Simulation summary

GFN1-xTB (tight binding) gives Ga3P2As (Cm) (Cm ordered phase) a configurational energy (Imm2 ordering taken as zero) of 2.164 meV/atom. DFT-PBE predicts that strontium titanium niobium oxide (Sr2TiNbO6) (P4/mmm) (under biaxial strain of -3% in the (001) plane) has a relative change in the (001) interplanar spacing of 1.877 %.